Computed values

| formula | space group | system | functional | remark | result |
|---|---|---|---|---|---|
| alpha-Al2O3 | R-3c | Ni on Al's site, charge -2, spin 1/2, about C1 symmetry, nucleus: Al with 6 O at 1.81 to 2.07 Å, 2.76 Å from the atom with the most spin | r2SCAN on HSE06 geometries | the sign means little, as η is near 1 | quadrupole coupling eQVzz/h of ²⁷Al 2.79 MHz |
| reaction MoH2(Cp)* → MoH(Cp)* + H* on Mo/Si-terminated tetragonal MoSi2(110) | - | - | rev-vdW-DF2 | this method puts whole depositions too far uphill | reaction energy (each species adsorbed separately) -0.13 eV |
| reaction Ti(N(CH3)2)3(Cp)* → Ti(cyclo[CCHCHCHCH])(N(CH3)2)3* + H* on Si-terminated C54-TiSi2(111) precovered with 13.2 H per nm² | - | 1.82 nm² cell | harmonic transition-state theory on r2SCAN+rVV10//rev-vdW-DF2 | the same calculation in rev-vdW-DF2 missed its lab check on clean surfaces' barriers; the layer has a lower arrangement that the search missed; the surface itself rearranges; counts from the reactant's rearranged layer; the top may be too high, as its layer is in a higher form than the reactant's; the search may have missed a lower arrangement of the layer; may include a further rebuilding of the surface; may be too fast, as any rise to the separated fragments isn't counted | log10 of the reaction probability per collision from the gas (300 °C, if the layer doesn't block it) -11.1 |
| reaction Al(iPr-amd)(CH3)2* → Al(iPr-amd)(CH3)* + CH3* on Co(0001) | - | iPr-amd: N,N'-diisopropylacetamidinate | RPBE//rev-vdW-DF2 | no saddle, as the path falls straight to the products | energy of the proposed path's top relative to the gas-phase reactant 2.32 eV |
| alpha-gallium mononitride | - | pair made of a P atom occupying a N lattice site and a Fe atom occupying a Ga lattice site, charge +1, spin 2, about C3v symmetry, nucleus: Ga with 3 N at 1.92 to 1.93 Å and 1 P at 2.26 Å, 3.71 Å from the atom with the most spin, mean of 3 alike | HSE06 | may be spin-contaminated; the isotropic part lacks core polarization | isotropic ⁶⁹Ga hyperfine coupling a 8.43 MHz; axial ⁶⁹Ga hyperfine coupling b (A∥ = a + 2b) 1.21 MHz |
| O vacancy filled by one H in amorphous SnO2 | - | mean over sites | DD-PBE0 | a learned potential made the glass; not checked against measurements | reaction energy per H of filling the vacancy from H2 gas (negative if favourable) (charge 0 when empty and +1 when filled, Fermi level at the conduction band minimum) -0.29 eV; reaction energy per H of filling the vacancy from H2 gas (negative if favourable) (charge +2 when empty and +1 when filled, Fermi level at the conduction band minimum) -0.07 eV |
| a shorted capacitor of wurtzite Al0.86B0.14N (0001) between Al(111) electrodes | - | 8 cation planes thick, ordered alloy with zigzag chains of the rarer cation, fcc Al strained to fit the film, abrupt single-domain model, at the interface that the polarization points toward | r2SCAN+rVV10 | not checked against measurements; the electrode is strained by up to 5.2%; an electrode reconstructed | areal density of contacts from the film's Al to the electrode's Al 9.0 per nm²; shortest length of contacts from the film's Al to the electrode's Al 2.69 Å; mean length of contacts from the film's Al to the electrode's Al 2.73 Å |
| Si (elemental silicon) | Fd-3m | interstitial Co at the full screw dislocation core, Burgers vector 1/2⟨110⟩, line along ⟨110⟩, core structure: glide set, reconstructed with a double period, one defect per 15.4 Å of line | r2SCAN | this method missed its lab check; for the charge and state that HSE06 prefers; the clean core has a lower form, which was corrected for | binding energy to the dislocation (positive if they attract, charge +1) 0.10 eV; binding energy to the dislocation (positive if they attract, charge 0) 0.62 eV; binding energy to the dislocation (positive if they attract, charge -1) 1.06 eV |
| bixbyite yttrium(III) oxide | - | pair made of an O interstitial and an Al atom occupying an Y lattice site, charge 0, on the Y site with 6 O at 2.25 to 2.33 Å, atom: Y with 7 O at 2.23 to 2.46 Å, 2.5 Å from the defect | r2SCAN ΔSCF | such values missed their lab check, which had only other elements | core-level Y 3d binding-energy shift (relative to the same site in the perfect crystal) -0.06 eV; core-level Y 3d binding-energy shift (relative to the mean over Y's sites in the perfect crystal) -0.09 eV; initial-state part of the Y 3d shift (relative to the same site in the perfect crystal) -0.06 eV; final-state (screening) part of the Y 3d shift (relative to the same site in the perfect crystal) 0.00 eV |
| bare m-HfO2(-111) | - | band of the antisymmetric C-H stretch of CH3 bonded to Si (3 modes per cell) at the reacting site after the step SiMe2(NMe2)2 → SiMe2(NMe2)* + NMe2*, 1.3 nm² cell | r2SCAN+rVV10 | such values missed their lab check in r2SCAN+rVV10; the product may have lower forms | harmonic wavenumber of the band's lowest mode 3092 cm-1; harmonic wavenumber of the band's highest mode 3103 cm-1 |
| β-phase Si3N4 (0001) surface functionalized with fluorine at 6.0 atoms/nm² and NH at 6.0 groups/nm² | - | etch step (*N)2(*NH)SiF + COF2(g) → (*N)2SiF2 + *NH(COF) (COF2 breaking the Si-N back bond (to *NH)), 1.50 nm² cell | r2SCAN+rVV10 | - | length of the new Si-F bond in the product 1.62 Å; length of the new N-C bond in the product 1.36 Å |
| amorphous In-Ga mixed oxide with a molar In-to-Ga ratio of 1:2 | - | O atom (bonded to 2 In and 1 Ga; 2.66 Å from the defect) at interstitial H (charge -1; as H on metal; nearest metals Ga at 1.6 Å, In at 1.9 Å, Ga at 2.9 Å, Ga at 3.3 Å and In at 3.6 Å) | LAK on r2SCAN geometries | such values missed their lab check; a learned potential made the glass; usually not the lowest form at this charge | quadrupole coupling C_Q of ¹⁷O 3.30 MHz |